{"compound": "Ca1 Pb1 Pd2 Zr1", "space_group": "Cmmm", "system": "under 3 GPa", "method": "DFT (PBEsol)", "longest center-to-vertex distance in the Pb coordination polyhedron [angstrom]": 3.476, "relative change in volume ΔV/V0 [%]": -3.081}
{"compound": "O6 Pb1 Ta2", "space_group": "Pnma", "system": "+0.8% axial strain in the [001] direction", "method": "DFT (PBEsol)", "longest center-to-vertex distance in the Pb coordination polyhedron [angstrom]": 2.739, "average transverse strain [%]": -0.262}